Computed values

molybdenum-doped In₂O₃ (Ia-3) containing 9.5×10²⁰ cm⁻³ of substitutional Mo_In (3.12% of that sublattice), uncharged dopants in a regular array, each next to 6 oxygen atoms, r2SCAN lattice as before doping, point symmetry -3 at the dopant, SOC ignored by TASK on r²SCAN geometries (remark: not checked against measurements; another form is close in energy, and other methods may prefer it) => band center of the minority-spin Mo d impurity band in the conduction band relative to E_VBM 6.23 eV, minority-spin Mo d resonant band minimum in the conduction band relative to the VBM 5.98 eV, maximum energy of the minority-spin Mo d level within the conduction band above the VBM 6.57 eV, minority-spin Mo d-level occupancy in the CB 0.0 %, Mo weight of the minority-spin Mo d level in the CB 54 %
Mo-substituted Zn₂SnO₄ (P₄₁₂₂) (3.12% Zn-site substitution, [Mo] = 7.7×10²⁰ cm⁻³), dopants: neutral and periodic, site neighbors: 6 O, lattice: undoped r2SCAN, SOC: off by DFT (r2SCAN) (remark: not checked against measurements) => band center of the minority-spin Mo d impurity band in the conduction band relative to E_VBM 4.65 eV, minority-spin Mo d resonant band minimum in the conduction band relative to the VBM 4.24 eV, maximum energy of the minority-spin Mo d level within the conduction band above the VBM 5.01 eV, minority-spin Mo d-level occupancy in the CB 0.0 %, Mo weight of the minority-spin Mo d level in the CB 56 %